Computed values

CuCo (No. 221), 10 GPa; LDA (remark: doubtful: it includes the strain energy of another functional's geometry); relative enthalpy ΔH vs. the Cmmm polymorph 62.32 meV per atom